Simulation summary

We ran at 1064 nm, r²SCAN carried to HSE06's gap by Miller's rule on Pb(IO<sub>3</sub>)F (Pm) (wavelength: 1064) and found that its largest effective nonlinear optical coefficient d<sub>eff</sub> under phase matching at 1064 nm is 1.54 pm/V, its d_eff²/n³ for phase-matched SHG at 1064 nm is 0.34 pm²/V², its powder d<sub>eff</sub> (λ = 1064 nm) is 1.92 pm/V and its largest second-harmonic d coefficient for all-parallel polarisations at a fundamental wavelength of 1064 nm is 3.93 pm/V. We ran DFT (r2SCAN) on Cu<sub>8</sub>P (Cmcm) and found that its average volume per atom is 11.6 A^3/atom. In experiments on InVO4 (phase not stated), the density is 4.61 g/cm³ (crystalline phase). We ran r²SCAN+rVV10 on wolframite-type indium orthovanadate (P2/c) and found that its D<sub>calc</sub> is 5.85 g/cc, its E<sub>hull</sub> (compound itself excluded from the hull) is 29 meV atom⁻¹ and its cohesion energy is 5.45 eV atom⁻¹. When LuHSe (P6<sub>3</sub>/mmc) is calculated with DFT (r2SCAN), the magnetic moment per atom is 0.00 Bohr magnetons per atom. We ran hybrid DFT (HSE06) on RbVCl<sub>6</sub> (F-43m) and found that its calculated E<sub>gap</sub> is 1.84 eV. We ran r²SCAN+rVV10 on NbO<sub>2</sub>(ClO<sub>2</sub>) (Cm) and found that its E<sub>hull</sub> (compound itself excluded from the hull) is 224 meV atom⁻¹. We ran hybrid DFT (HSE06) on KHfTiN3 (Cmcm) and found that its average volume per atom is 13.9 A^3/atom. We ran DFT (r2SCAN) on LiSnP (R3m) and found that its optical permittivity ε<sub>opt</sub> is 8.52, its frequency of the lowest-lying optical mode is 193 1/cm, its highest Γ-point phonon frequency including LO–TO splitting is 363 1/cm and its frequency ω for in-phase motion of lithium and its periodic copies is 255 1/cm.